Calculated properties

crystal; space group; case; theory; result
CdCu₂S₄Si; #7; -; Boltzmann transport at a constant relaxation time (r2SCAN's bands fitted to HSE06's, with spin-orbit coupling); "power factor S²σ at optimal electron doping at 600 K for a relaxation time of 10 fs 5.3 μW/(cm K²); n-type PF_max (best axis, 600 K, τ = 10 fs) 5.7 μW/(cm K²); maximum p-type power factor at 600 K (τ = 10 fs) 25.5 μW/(cm K²); best-axis power factor S²σ at optimal hole doping at 600 K for a relaxation time of 10 fs 38.0 μW/(cm K²); m*_cond (p = 10²¹ cm⁻³, T = 600 K) 2.30 mₑ; thermoelectric power for 10²¹ holes/cm³ at 600 K assuming a constant relaxation time 144 μV K⁻¹"
cubic RuTe₂; -; temperature: 600, doping: 21; r2SCAN with spin-orbit coupling; "power factor S²σ at optimal electron doping at 600 K for a relaxation time of 10 fs 5.5 μW/(cm K²); n-type PF_max (best axis, 600 K, τ = 10 fs) 5.5 μW/(cm K²); m*_cond (p = 10²¹ cm⁻³, T = 600 K) 3.71 mₑ; maximum p-type power factor at 600 K (τ = 10 fs) 47.9 μW/(cm K²); best-axis power factor S²σ at optimal hole doping at 600 K for a relaxation time of 10 fs 47.9 μW/(cm K²)"
Al₂GeN₄Zn; #82; temperature: 600, bands: hse06, doping: 21; Boltzmann transport at a constant relaxation time (r2SCAN's bands fitted to HSE06's, with spin-orbit coupling); "power factor S²σ at optimal electron doping at 600 K for a relaxation time of 10 fs 6.1 μW/(cm K²); n-type PF_max (best axis, 600 K, τ = 10 fs) 6.3 μW/(cm K²); best-to-worst-axis S²σ ratio at 600 K, at the electron concentration that maximises the best-axis S²σ 1.1; thermoelectric power for 10²¹ holes/cm³ at 600 K assuming a constant relaxation time 216 μV K⁻¹; m*_cond (p = 10²¹ cm⁻³, T = 600 K) 1.52 mₑ; p-type Fermi surface complexity factor N_v*K* (10²¹ cm⁻³, 600 K) 6.9"
Tl4PbTe3; I4/mcm; temperature: 600, bands: hse06, doping: 21; Boltzmann transport at a constant relaxation time (r2SCAN's bands fitted to HSE06's, with spin-orbit coupling); "power factor S²σ at optimal electron doping at 600 K for a relaxation time of 10 fs 6.5 μW/(cm K²); n-type PF_max (best axis, 600 K, τ = 10 fs) 27.0 μW/(cm K²); best-to-worst-axis S²σ ratio at 600 K, at the electron concentration that maximises the best-axis S²σ 4.1; thermoelectric power for 10²¹ holes/cm³ at 600 K assuming a constant relaxation time 59 μV K⁻¹; m*_cond (p = 10²¹ cm⁻³, T = 600 K) 0.64 mₑ; p-type Fermi surface complexity factor N_v*K* (10²¹ cm⁻³, 600 K) 2.0"
SrCdO2; Pmmn; -; Boltzmann transport at a constant relaxation time (r2SCAN's bands fitted to HSE06's, with spin-orbit coupling); "power factor S²σ at optimal electron doping at 600 K for a relaxation time of 10 fs 6.3 μW/(cm K²); n-type PF_max (best axis, 600 K, τ = 10 fs) 7.1 μW/(cm K²); maximum p-type power factor at 600 K (τ = 10 fs) 145.5 μW/(cm K²); best-axis power factor S²σ at optimal hole doping at 600 K for a relaxation time of 10 fs 182.6 μW/(cm K²); m*_cond (p = 10²¹ cm⁻³, T = 600 K) 1.42 mₑ; thermoelectric power for 10²¹ holes/cm³ at 600 K assuming a constant relaxation time 271 μV K⁻¹"